r²SCAN+rVV10 run on clean (100) surface of MgO, ligand transfer O* + PCl3 → O-PCl2* + Cl*, which hands Cl to a top Mg atom (originally bonded to 5 O), 1.41 nm² surface cell (remark: the saddle covers only a later part of the step; the saddle may be that of another motion) finished: q_Bader(Mg, reacting atom) at the TS = 1.75 e, q_Bader(O, reacting atom) at the TS = -1.66 e, q_Bader(P, reacting atom) at the TS = 1.82 e, q_Bader(Cl, reacting atom) at the TS = -0.89 e
r²SCAN+rVV10 run on (110)-oriented MgF2 surface, ligand transfer F* + AlCl(CH3)2 → CH3* + AlFCl(CH3), which hands CH3 to a top Mg atom (originally bonded to 5 F), 1.58 nm² surface cell (remark: the saddle may be that of another motion) finished: q_Bader(Mg, reacting atom) at the TS = 1.75 e, q_Bader(F, reacting atom) at the TS = -0.92 e, q_Bader(Al, reacting atom) at the TS = 2.49 e, q_Bader(C, reacting atom) at the TS = -0.56 e